Calculations on the (100) surface of RbY3(CN2)5 (space group P21/m) with r²SCAN yield an adsorption energy of H2O by the try's functional of -0.94 eV.

Calculations on the S2 Sb1 Se2 Sn1(0001) surface (space group P3̄m1) with r2SCAN+rVV10 yield an adsorption energy of H2O by the try's functional of -0.16 eV.